| crystal | symmetry | case | theory | remark | result |
|---|---|---|---|---|---|
| HfPt₉Zn₂ | P4/mmm | Au on the Pt site (site 3 of 4), 1 in 18 | r²SCAN | - | substitution energy E_sub 0.3 eV |
| Sc₅Ga₃ | C2/m | Ge on the Ga site (site 2 of 2), 1 in 12 | HSE06 | doubtful | D(E) averaged from about 0.4 eV below to about 0.4 eV above EF 0.514 states/eV per atom |